First-principles data

When CuRh3 (I4/mmm) is calculated with DFT (PBEsol), the electronic density of states near the Fermi level (within about 0.2 eV) is 1.173 states/eV per atom, the ⟨vF⟩ is 3.152 10⁵ m/s, the polycrystalline shear modulus in the Voigt-Reuss-Hill approximation is 119.5 GPa, the modulus of elasticity (Hill average) is 311.0 GPa, the C11 is 368.0 GPa and the C12 is 213.5 GPa.